[binary-encounter-Bethe (BEB) theory on Hartree-Fock orbitals with an ωB97M-V threshold] gaseous GaCl2(NMe2), name: dichloro(dimethylamido)gallium (remark: not checked against measurements): electron-impact total ionization cross section (TICS) at 10 eV = 0.180 Å², electron-impact total ionization cross section (TICS) at 12 eV = 0.487 Å², electron-impact total ionization cross section (TICS) at 15 eV = 1.86 Å², electron-impact total ionization cross section (TICS) at 20 eV = 5.43 Å², electron-impact total ionization cross section (TICS) at 30 eV = 10.6 Å², electron-impact total ionization cross section (TICS) at 50 eV = 15.0 Å²
[binary-encounter-Bethe (BEB) theory on Hartree-Fock orbitals with an ωB97M-V threshold] gaseous GaF(NH2), name: amidofluorogallium (remark: not checked against measurements): electron-impact total ionization cross section (TICS) at 10 eV = 0.0724 Å², electron-impact total ionization cross section (TICS) at 12 eV = 0.303 Å², electron-impact total ionization cross section (TICS) at 15 eV = 0.792 Å², electron-impact total ionization cross section (TICS) at 20 eV = 1.89 Å², electron-impact total ionization cross section (TICS) at 30 eV = 3.70 Å², electron-impact total ionization cross section (TICS) at 50 eV = 5.44 Å²
[binary-encounter-Bethe (BEB) theory on Hartree-Fock orbitals with an ωB97M-V threshold] gaseous GaH2(NEt2), name: (diethylamido)dihydridogallium (remark: not checked against measurements): electron-impact total ionization cross section (TICS) at 10 eV = 0.338 Å², electron-impact total ionization cross section (TICS) at 12 eV = 0.764 Å², electron-impact total ionization cross section (TICS) at 15 eV = 2.18 Å², electron-impact total ionization cross section (TICS) at 20 eV = 5.80 Å², electron-impact total ionization cross section (TICS) at 30 eV = 11.1 Å², electron-impact total ionization cross section (TICS) at 50 eV = 15.6 Å²
[binary-encounter-Bethe (BEB) theory on Hartree-Fock orbitals with an ωB97M-V threshold] gaseous ScO(OH), name: hydroxooxoscandium (remark: not checked against measurements; Hartree-Fock's electronic state may differ from DFT's): electron-impact total ionization cross section (TICS) at 10 eV = 0.103 Å², electron-impact total ionization cross section (TICS) at 12 eV = 0.622 Å², electron-impact total ionization cross section (TICS) at 15 eV = 1.69 Å², electron-impact total ionization cross section (TICS) at 20 eV = 3.31 Å², electron-impact total ionization cross section (TICS) at 30 eV = 5.37 Å², electron-impact total ionization cross section (TICS) at 50 eV = 7.13 Å²
[binary-encounter-Bethe (BEB) theory on Hartree-Fock orbitals with an ωB97M-V threshold] gaseous Hf(OEt)4, name: tetraethoxohafnium (remark: not checked against measurements; Hartree-Fock's electronic state may differ from DFT's): electron-impact total ionization cross section (TICS) at 10 eV = 0.114 Å², electron-impact total ionization cross section (TICS) at 12 eV = 0.650 Å², electron-impact total ionization cross section (TICS) at 15 eV = 2.87 Å², electron-impact total ionization cross section (TICS) at 20 eV = 9.07 Å², electron-impact total ionization cross section (TICS) at 30 eV = 19.1 Å², electron-impact total ionization cross section (TICS) at 50 eV = 28.2 Å²
[binary-encounter-Bethe (BEB) theory on Hartree-Fock orbitals with an ωB97M-V threshold] gaseous SiH2Cl, name: chlorosilyl radical (remark: not checked against measurements): electron-impact total ionization cross section (TICS) at 10 eV = 0.178 Å², electron-impact total ionization cross section (TICS) at 12 eV = 0.444 Å², electron-impact total ionization cross section (TICS) at 15 eV = 1.25 Å², electron-impact total ionization cross section (TICS) at 20 eV = 3.09 Å², electron-impact total ionization cross section (TICS) at 30 eV = 5.48 Å², electron-impact total ionization cross section (TICS) at 50 eV = 7.10 Å²
[binary-encounter-Bethe (BEB) theory on Hartree-Fock orbitals with an ωB97M-V threshold] gaseous HCO, name: formyl radical (remark: not checked against measurements): electron-impact total ionization cross section (TICS) at 10 eV = 0.0305 Å², electron-impact total ionization cross section (TICS) at 12 eV = 0.149 Å², electron-impact total ionization cross section (TICS) at 15 eV = 0.322 Å², electron-impact total ionization cross section (TICS) at 20 eV = 0.821 Å², electron-impact total ionization cross section (TICS) at 30 eV = 1.87 Å², electron-impact total ionization cross section (TICS) at 50 eV = 2.91 Å²
[binary-encounter-Bethe (BEB) theory on Hartree-Fock orbitals with an ωB97M-V threshold] gaseous SnH2(C2H4), name: (ethylene)dihydridotin (remark: not checked against measurements): electron-impact total ionization cross section (TICS) at 10 eV = 0.727 Å², electron-impact total ionization cross section (TICS) at 12 eV = 1.69 Å², electron-impact total ionization cross section (TICS) at 15 eV = 3.31 Å², electron-impact total ionization cross section (TICS) at 20 eV = 5.70 Å², electron-impact total ionization cross section (TICS) at 30 eV = 8.76 Å², electron-impact total ionization cross section (TICS) at 50 eV = 10.6 Å²
[binary-encounter-Bethe (BEB) theory on Hartree-Fock orbitals with an ωB97M-V threshold] gaseous IrH(CO)4, name: tetracarbonylhydridoiridium (remark: not checked against measurements; Hartree-Fock's electronic state may differ from DFT's): electron-impact total ionization cross section (TICS) at 10 eV = 0.261 Å², electron-impact total ionization cross section (TICS) at 12 eV = 0.797 Å², electron-impact total ionization cross section (TICS) at 15 eV = 1.90 Å², electron-impact total ionization cross section (TICS) at 20 eV = 4.06 Å², electron-impact total ionization cross section (TICS) at 30 eV = 8.95 Å², electron-impact total ionization cross section (TICS) at 50 eV = 13.6 Å²
[binary-encounter-Bethe (BEB) theory on Hartree-Fock orbitals with an ωB97M-V threshold] gaseous NiCl2(NCMe), name: (acetonitrile)dichloronickel (remark: not checked against measurements; Hartree-Fock's electronic state may differ from DFT's): electron-impact total ionization cross section (TICS) at 10 eV = 0.00496 Å², electron-impact total ionization cross section (TICS) at 12 eV = 0.395 Å², electron-impact total ionization cross section (TICS) at 15 eV = 2.19 Å², electron-impact total ionization cross section (TICS) at 20 eV = 5.23 Å², electron-impact total ionization cross section (TICS) at 30 eV = 9.74 Å², electron-impact total ionization cross section (TICS) at 50 eV = 13.7 Å²
[binary-encounter-Bethe (BEB) theory on Hartree-Fock orbitals with an ωB97M-V threshold] gaseous SnHCl2, name: dichlorohydridotin (remark: not checked against measurements): electron-impact total ionization cross section (TICS) at 10 eV = 0.0922 Å², electron-impact total ionization cross section (TICS) at 12 eV = 0.329 Å², electron-impact total ionization cross section (TICS) at 15 eV = 1.65 Å², electron-impact total ionization cross section (TICS) at 20 eV = 4.38 Å², electron-impact total ionization cross section (TICS) at 30 eV = 7.76 Å², electron-impact total ionization cross section (TICS) at 50 eV = 10.1 Å²
[binary-encounter-Bethe (BEB) theory on Hartree-Fock orbitals with an ωB97M-V threshold] gaseous GaCl(OMe), name: chloro(methoxo)gallium (remark: not checked against measurements): electron-impact total ionization cross section (TICS) at 10 eV = 0.105 Å², electron-impact total ionization cross section (TICS) at 12 eV = 0.290 Å², electron-impact total ionization cross section (TICS) at 15 eV = 1.34 Å², electron-impact total ionization cross section (TICS) at 20 eV = 3.52 Å², electron-impact total ionization cross section (TICS) at 30 eV = 6.65 Å², electron-impact total ionization cross section (TICS) at 50 eV = 9.38 Å²
[binary-encounter-Bethe (BEB) theory on Hartree-Fock orbitals with an ωB97M-V threshold] gaseous WCl4, name: tungsten tetrachloride (remark: not checked against measurements; Hartree-Fock's electronic state may differ from DFT's): electron-impact total ionization cross section (TICS) at 10 eV = 0.242 Å², electron-impact total ionization cross section (TICS) at 12 eV = 0.566 Å², electron-impact total ionization cross section (TICS) at 15 eV = 1.70 Å², electron-impact total ionization cross section (TICS) at 20 eV = 5.68 Å², electron-impact total ionization cross section (TICS) at 30 eV = 10.9 Å², electron-impact total ionization cross section (TICS) at 50 eV = 15.2 Å²
[binary-encounter-Bethe (BEB) theory on Hartree-Fock orbitals with an ωB97M-V threshold] gaseous TeEtCl, name: chloro(ethyl)tellurium (remark: not checked against measurements): electron-impact total ionization cross section (TICS) at 10 eV = 0.558 Å², electron-impact total ionization cross section (TICS) at 12 eV = 1.30 Å², electron-impact total ionization cross section (TICS) at 15 eV = 2.96 Å², electron-impact total ionization cross section (TICS) at 20 eV = 6.15 Å², electron-impact total ionization cross section (TICS) at 30 eV = 10.3 Å², electron-impact total ionization cross section (TICS) at 50 eV = 13.4 Å²
[binary-encounter-Bethe (BEB) theory on Hartree-Fock orbitals with an ωB97M-V threshold] gaseous SnEtCl2, name: dichloro(ethyl)tin (remark: not checked against measurements): electron-impact total ionization cross section (TICS) at 10 eV = 0.183 Å², electron-impact total ionization cross section (TICS) at 12 eV = 0.517 Å², electron-impact total ionization cross section (TICS) at 15 eV = 2.28 Å², electron-impact total ionization cross section (TICS) at 20 eV = 6.02 Å², electron-impact total ionization cross section (TICS) at 30 eV = 11.0 Å², electron-impact total ionization cross section (TICS) at 50 eV = 14.8 Å²
[binary-encounter-Bethe (BEB) theory on Hartree-Fock orbitals with an ωB97M-V threshold] gaseous MoMeCl5, name: pentachloro(methyl)molybdenum (remark: not checked against measurements; Hartree-Fock's electronic state may differ from DFT's): electron-impact total ionization cross section (TICS) at 10 eV = 0.00552 Å², electron-impact total ionization cross section (TICS) at 12 eV = 0.303 Å², electron-impact total ionization cross section (TICS) at 15 eV = 2.31 Å², electron-impact total ionization cross section (TICS) at 20 eV = 7.46 Å², electron-impact total ionization cross section (TICS) at 30 eV = 14.6 Å², electron-impact total ionization cross section (TICS) at 50 eV = 20.5 Å²
[binary-encounter-Bethe (BEB) theory on Hartree-Fock orbitals with an ωB97M-V threshold] gaseous SnMe3(SiMe3), name: trimethyl(trimethylsilyl)tin (remark: not checked against measurements): electron-impact total ionization cross section (TICS) at 10 eV = 0.422 Å², electron-impact total ionization cross section (TICS) at 12 eV = 1.40 Å², electron-impact total ionization cross section (TICS) at 15 eV = 3.57 Å², electron-impact total ionization cross section (TICS) at 20 eV = 9.70 Å², electron-impact total ionization cross section (TICS) at 30 eV = 17.9 Å², electron-impact total ionization cross section (TICS) at 50 eV = 24.2 Å²
[binary-encounter-Bethe (BEB) theory on Hartree-Fock orbitals with an ωB97M-V threshold] gaseous ZrCl3, name: zirconium trichloride (remark: not checked against measurements; Hartree-Fock's electronic state may differ from DFT's): electron-impact total ionization cross section (TICS) at 10 eV = 0.213 Å², electron-impact total ionization cross section (TICS) at 12 eV = 0.424 Å², electron-impact total ionization cross section (TICS) at 15 eV = 1.71 Å², electron-impact total ionization cross section (TICS) at 20 eV = 5.14 Å², electron-impact total ionization cross section (TICS) at 30 eV = 9.29 Å², electron-impact total ionization cross section (TICS) at 50 eV = 12.5 Å²
[binary-encounter-Bethe (BEB) theory on Hartree-Fock orbitals with an ωB97M-V threshold] gaseous SiCl2(thf), name: dichloro(tetrahydrofuran)silicon (remark: not checked against measurements): electron-impact total ionization cross section (TICS) at 10 eV = 0.453 Å², electron-impact total ionization cross section (TICS) at 12 eV = 1.06 Å², electron-impact total ionization cross section (TICS) at 15 eV = 3.07 Å², electron-impact total ionization cross section (TICS) at 20 eV = 7.40 Å², electron-impact total ionization cross section (TICS) at 30 eV = 13.8 Å², electron-impact total ionization cross section (TICS) at 50 eV = 19.2 Å²
[binary-encounter-Bethe (BEB) theory on Hartree-Fock orbitals with an ωB97M-V threshold] gaseous InMe2(vinyl), name: dimethyl(vinyl)indium (remark: not checked against measurements): electron-impact total ionization cross section (TICS) at 10 eV = 0.155 Å², electron-impact total ionization cross section (TICS) at 12 eV = 1.07 Å², electron-impact total ionization cross section (TICS) at 15 eV = 2.56 Å², electron-impact total ionization cross section (TICS) at 20 eV = 5.94 Å², electron-impact total ionization cross section (TICS) at 30 eV = 10.5 Å², electron-impact total ionization cross section (TICS) at 50 eV = 14.4 Å²
[binary-encounter-Bethe (BEB) theory on Hartree-Fock orbitals with an ωB97M-V threshold] gaseous HfCp2(OH)2, name: bis(cyclopentadienyl)dihydroxohafnium (remark: not checked against measurements; Hartree-Fock's electronic state may differ from DFT's): electron-impact total ionization cross section (TICS) at 10 eV = 0.606 Å², electron-impact total ionization cross section (TICS) at 12 eV = 1.96 Å², electron-impact total ionization cross section (TICS) at 15 eV = 4.32 Å², electron-impact total ionization cross section (TICS) at 20 eV = 9.94 Å², electron-impact total ionization cross section (TICS) at 30 eV = 18.7 Å², electron-impact total ionization cross section (TICS) at 50 eV = 26.3 Å²
[binary-encounter-Bethe (BEB) theory on Hartree-Fock orbitals with an ωB97M-V threshold] gaseous [LiBr]2, name: lithium bromide dimer (remark: not checked against measurements): electron-impact total ionization cross section (TICS) at 10 eV = 0.00583 Å², electron-impact total ionization cross section (TICS) at 12 eV = 1.01 Å², electron-impact total ionization cross section (TICS) at 15 eV = 3.59 Å², electron-impact total ionization cross section (TICS) at 20 eV = 6.79 Å², electron-impact total ionization cross section (TICS) at 30 eV = 10.1 Å², electron-impact total ionization cross section (TICS) at 50 eV = 11.9 Å²
[binary-encounter-Bethe (BEB) theory on Hartree-Fock orbitals with an ωB97M-V threshold] gaseous ScCl2(NHMe), name: dichloro(methylamido)scandium (remark: not checked against measurements; Hartree-Fock's electronic state may differ from DFT's): electron-impact total ionization cross section (TICS) at 10 eV = 0.0759 Å², electron-impact total ionization cross section (TICS) at 12 eV = 0.352 Å², electron-impact total ionization cross section (TICS) at 15 eV = 2.05 Å², electron-impact total ionization cross section (TICS) at 20 eV = 5.54 Å², electron-impact total ionization cross section (TICS) at 30 eV = 10.1 Å², electron-impact total ionization cross section (TICS) at 50 eV = 13.8 Å²
[binary-encounter-Bethe (BEB) theory on Hartree-Fock orbitals with an ωB97M-V threshold] gaseous RuBr2, name: ruthenium dibromide (remark: not checked against measurements; Hartree-Fock's electronic state may differ from DFT's): electron-impact total ionization cross section (TICS) at 10 eV = 0.0146 Å², electron-impact total ionization cross section (TICS) at 12 eV = 0.559 Å², electron-impact total ionization cross section (TICS) at 15 eV = 2.71 Å², electron-impact total ionization cross section (TICS) at 20 eV = 5.86 Å², electron-impact total ionization cross section (TICS) at 30 eV = 9.59 Å², electron-impact total ionization cross section (TICS) at 50 eV = 12.2 Å²